crystal & space group & system & theory & remark & result & measured \\
\hline
Ta₆PtAl & #200 & - & PET-OMAD-S (machine-learned potential) & - & shear modulus (Hill average) 86.80 GPa; Young's modulus (Hill average) 226.7 GPa; elastic constant C11 369.3 GPa; elastic constant C12 107.4 GPa; elastic constant C44 65.54 GPa; Poisson's ratio (Hill average) 0.306 & - \\
RhTe & #186 & - & PET-OMAD-S (machine-learned potential) & - & shear modulus (Hill average) 7.84 GPa; Young's modulus (Hill average) 22.74 GPa; energy relative to the P63/mmc structure 283.9 meV/atom & - \\
Li₂TiWO₆ & #146 & - & PET-OMat-S+D3(BJ) (machine-learned potential) & - & shear modulus (Hill average) 79.73 GPa; Young's modulus (Hill average) 198.1 GPa; elastic constant C11 228.0 GPa; elastic constant C12 62.46 GPa; elastic constant C13 79.56 GPa; elastic constant C33 258.3 GPa & - \\
MoNiSi & #216 & - & MACE-MPA-0 (machine-learned potential) & - & shear modulus (Hill average) 48.59 GPa; Young's modulus (Hill average) 134.6 GPa; elastic constant C11 264.4 GPa; elastic constant C12 161.6 GPa; elastic constant C44 46.80 GPa; Poisson's ratio (Hill average) 0.385 & - \\
Mg₂SeS & #115 & - & DFT-PBEsol & - & shear modulus (Hill average) 16.43 GPa; Young's modulus (Hill average) 44.63 GPa; elastic constant C11 80.72 GPa; elastic constant C12 30.81 GPa; elastic constant C13 46.56 GPa & - \\
Fe₉PtPd₂ & #65 & - & EAM (force field) & - & shear modulus (Hill average) 44.45 GPa; Young's modulus (Hill average) 121.0 GPa; Poisson's ratio (Hill average) 0.361; longitudinal speed of sound in a polycrystal 4.493 km/s; transverse speed of sound in a polycrystal 2.094 km/s; elastic Debye temperature 303.0 K & - \\
Y₆ScAlN₈ & #12 & - & PET-OMat-S (machine-learned potential) & - & shear modulus (Hill average) 104.1 GPa; Young's modulus (Hill average) 257.0 GPa; Poisson's ratio (Hill average) 0.235; longitudinal speed of sound in a polycrystal 7.401 km/s; transverse speed of sound in a polycrystal 4.357 km/s; elastic Debye temperature 602.5 K & - \\
NbTa₃Si₄ & #25 & - & PET-OMat-S (machine-learned potential) & - & shear modulus (Hill average) 54.91 GPa; Young's modulus (Hill average) 148.9 GPa & - \\
HgMnAl₄Se₈ & #216 & - & PET-OMat-S (machine-learned potential) & not the ground state & shear modulus (Hill average) 26.61 GPa; Young's modulus (Hill average) 70.05 GPa; elastic constant C11 81.64 GPa; elastic constant C12 54.45 GPa; elastic constant C44 41.61 GPa; Poisson's ratio (Hill average) 0.316 & - \\
NbZr₃O₈ & #47 & - & DFT-PBEsol & - & shear modulus (Hill average) 105.0 GPa; Young's modulus (Hill average) 277.9 GPa; Poisson's ratio (Hill average) 0.323; longitudinal speed of sound in a polycrystal 7.904 km/s; transverse speed of sound in a polycrystal 4.042 km/s; elastic Debye temperature 612.8 K & - \\
K₂TaSbO₆ & #123 & - & PET-MAD-S 1.6 (machine-learned potential) & - & shear modulus (Hill average) 128.0 GPa; Young's modulus (Hill average) 309.3 GPa; elastic constant C11 401.1 GPa; elastic constant C12 64.93 GPa; elastic constant C13 64.33 GPa; elastic constant C33 403.1 GPa & - \\
wurtzite BN & - & - & GFN1-xTB (tight binding) & - & shear modulus (Hill average) 361.2 GPa; Young's modulus (Hill average) 827.1 GPa; energy relative to the P-6m2 structure -92.61 meV/atom; Poisson's ratio (Hill average) 0.145; Vickers hardness (empirical estimate) 54.53 GPa & Knoop hardness 3400 kgf/mm² (wurtzite); BN (cubic, F-43m): shear modulus 405 GPa (polycrystal, 298 K, binderless sintered, grain size 2-12 um), Poisson's ratio 0.12; BN (hexagonal, P63/mmc): Young's modulus 85.495 GPa (ceramic, 298 K, hot-pressed, parallel to pressing) \\
PbSiC2 & I-42d & - & PET-MAD-S 1.6 (machine-learned potential) & - & shear modulus (Hill average) 101.9 GPa; Young's modulus (Hill average) 251.0 GPa; elastic constant C11 251.1 GPa; elastic constant C12 103.8 GPa; elastic constant C13 114.8 GPa; elastic constant C33 233.5 GPa & - \\
Sr₂HfRuO₆ & #12 & - & MACE-MPA-0 (machine-learned potential) & - & shear modulus (Hill average) 53.43 GPa; Young's modulus (Hill average) 143.9 GPa & - \\
ZrVN₂ & #166 & - & MACE-MPA-0 (machine-learned potential) & - & shear modulus (Hill average) 98.84 GPa; Young's modulus (Hill average) 258.4 GPa; elastic constant C11 343.8 GPa; elastic constant C12 153.7 GPa; elastic constant C13 161.5 GPa; elastic constant C33 367.8 GPa & - \\
CoCu₂Al₂ & #160 & - & SevenNet-l3i5 (machine-learned potential) & - & shear modulus (Hill average) 53.88 GPa; Young's modulus (Hill average) 146.2 GPa; elastic constant C11 242.6 GPa; elastic constant C12 142.3 GPa; elastic constant C13 112.7 GPa; elastic constant C33 308.4 GPa & - \\
HgZn₃S₂Te₂ & #156 & - & Stillinger-Weber (force field) & - & shear modulus (Hill average) 30.10 GPa; Young's modulus (Hill average) 80.22 GPa; elastic constant C11 135.7 GPa; elastic constant C12 69.06 GPa; elastic constant C13 51.18 GPa; elastic constant C33 111.8 GPa & - \\
cubic perovskite PbTiO₃ & - & - & DFT-PBEsol & - & shear modulus (Hill average) 98.78 GPa; Young's modulus (Hill average) 252.6 GPa; elastic constant C11 318.1 GPa; elastic constant C12 125.9 GPa; elastic constant C44 100.6 GPa & C11 234 GPa (cubic paraelectric, 783 K), C44 62 GPa (cubic paraelectric, 783 K); PbTiO3 (P4mm): Young's modulus 81 GPa (298 K) \\
ferroelectric LiTaO₃ & - & - & DFT-r2SCAN & - & shear modulus (Hill average) 93.12 GPa; Young's modulus (Hill average) 226.8 GPa; elastic constant C11 241.9 GPa; elastic constant C12 53.29 GPa; elastic constant C13 84.89 GPa; elastic constant C33 285.4 GPa & shear modulus 92.02 GPa (trigonal, 298 K, Hill average of single-crystal elastic constants), Young's modulus 200 GPa (approximate value), C11 229.8 GPa (single crystal), C12 47 GPa (trigonal, single crystal, constant electric field), C13 79 GPa, C33 271 GPa (single crystal, 298 K, constant electric field) \\
WSiC2 & P3m1 & - & PET-MAD-S 1.6 (machine-learned potential) & - & shear modulus (Hill average) 81.78 GPa; Young's modulus (Hill average) 220.1 GPa; elastic constant C11 373.6 GPa; elastic constant C12 158.1 GPa; elastic constant C13 142.1 GPa; elastic constant C33 530.6 GPa & - \\
LaS & #225 & at the lattice parameters of LaSe & MACE-MPA-0 (machine-learned potential) & - & shear modulus (Hill average) 27.99 GPa; Young's modulus (Hill average) 70.11 GPa; elastic constant C11 107.9 GPa; elastic constant C12 16.77 GPa; elastic constant C44 19.98 GPa; Poisson's ratio (Hill average) 0.252 & - \\
hexagonal-diamond Ge & P63/mmc & - & GFN1-xTB (tight binding) & - & shear modulus (Hill average) 32.34 GPa; Young's modulus (Hill average) 84.08 GPa; elastic constant C11 117.6 GPa; elastic constant C12 53.55 GPa; elastic constant C13 39.37 GPa; elastic constant C33 129.9 GPa & Ge (Fd-3m): shear modulus 54.8 GPa, Young's modulus 133 GPa (polycrystal, 298 K) \\
Mg₂CdZnO₄ & #99 & - & MACE-MPA-0 (machine-learned potential) & - & shear modulus (Hill average) 47.79 GPa; Young's modulus (Hill average) 126.6 GPa; elastic constant C11 267.7 GPa; elastic constant C12 79.56 GPa; elastic constant C13 109.6 GPa; elastic constant C33 103.8 GPa & - \\
Ga₅AlAs₅Bi & #156 & - & GFN1-xTB (tight binding) & - & shear modulus (Hill average) 24.26 GPa; Young's modulus (Hill average) 62.90 GPa; elastic constant C11 86.89 GPa; elastic constant C12 37.03 GPa; elastic constant C13 27.12 GPa; elastic constant C33 107.4 GPa & - \\